When triclinic LaBN₂ [#2] is calculated with r2SCAN, the bulk modulus B0 is 128 GPa.
When rhombohedral ZnInAsSe [#160] is calculated with strained cells' levels (r2SCAN, without spin-orbit coupling), the deformation potential E_def of the valence band is 3.0 eV.
We ran Meep, on r2SCAN with the gap of HSE06 on KAsO3 [P-1] and found that its efficiency of one zone of a flat lens at a wavelength of 365 nm is 24.1 %.
We ran HSE06 on monoclinic Pb₂YSbO₆ [#15] and found that its theoretical Eg is 3.9 eV.
When rhombohedral Ca₂Pd₃ [#166] (spin-orbit: if heavy) is calculated with linear response in r2SCAN, the electron-phonon interaction constant λ is 0.28.
When orthorhombic Ca₂CdP₂ [#36] (start: r²SCAN, carriers: electrons) is calculated with G0W0 from r2SCAN, the G0W0 electron effective mass along the lightest direction is 0.19 m₀, the G0W0 electron effective mass along the heaviest direction is 0.24 m₀, the assured m*_DOS,e (G₀W₀) is 0.19 m₀, the Nv*K* (electrons, G_0W_0) is 0.9 and the assured electron complexity factor (G0W0) is 0.9.
When LiSc3S4 [C2/m] (spin-orbit: if heavy) is calculated with linear response in r2SCAN, the electron-phonon interaction constant λ is 0.36.
When hexagonal Sr₃GaN₃ [#176] is calculated with DD-r2SCANH with spin-orbit coupling, the smallest vertical gap relative to the band gap Eg, both from DD-r2SCANH is 0.10 eV.
We ran r2SCAN+U on LaMoO3 [Pnma] (temperature: 300) and found that its four-phonon scattering fraction for heat-carrying modes at 300 K from the Boltzmann transport equation with r2SCAN+U is 7.6 % and its MFP above which phonons contribute half of κL at 300 K from the Boltzmann transport equation with r²SCAN+U is 44.7 nm.
We ran r2SCANh on monoclinic Ca₂Ti₃O₈ [#12] and found that its high-frequency dielectric constant ε∞ is 4.20, its lowest zone-centre optical mode frequency is 91 1/cm and its maximum phonon frequency ω_max at Γ (with NAC) is 774 1/cm.
We ran r2SCAN on hexagonal Sc₅Sn₃ [#193] and found that its total magnetic moment per atom is 0.0 μ_B/atom.
We ran r2SCAN on DyCu3S3 [R-3] and found that its formation enthalpy is -1.0 eV atom⁻¹.